Simulation summary

DFT-LDA gives a Te substitutional on P in rock-salt scandium phosphide (substituted fraction x = 1/27) (remark: doubtful: it includes the strain energy of another functional's geometry) a substitution energy E_sub of 0.56 eV.

PET-OMat-S (machine-learned potential) gives FeNiCu2 [P4mm, tetragonal] (remark: without LO-TO splitting) a highest phonon wavenumber at q = 0 (without LO–TO splitting) of 277 cm⁻¹.

HSE12 gives the (010) surface of TiCo6Al5 [Cmmm] (12.0 Å film) (remark: doubtful: it includes the strain energy of another functional's geometry) a surface energy σ of 2.14 J/m².

r2SCAN meta-GGA gives CaInN [P4/nmm, tetragonal] a volume of 18.3 Å³ per atom.

r2SCAN meta-GGA gives the (001) surface of EuIn2Ir4Ge4 [I-42m] (8.7 Å film) a surface energy σ of 1.72 J/m².

GGA-PBEsol predicts that a neutral In antisite on the Ca site in Ca2Cu3InGa4 [P-4m2, tetragonal] (30-atom supercell, elemental reference states) has a defect formation energy of 2.25 eV.

r2SCAN meta-GGA gives a (100)-oriented surface of lithium cyanamide [I4/mmm, tetragonal] (3.7 Å slab) an E_vac − E_CBM of 1.03 eV.

GGA-PBEsol gives a (010)-oriented surface of Hf2NbVN4 [Cm, monoclinic] (6.2 Å slab) a N(E) within ~0.2 eV of EF of 0.487 states/eV per atom.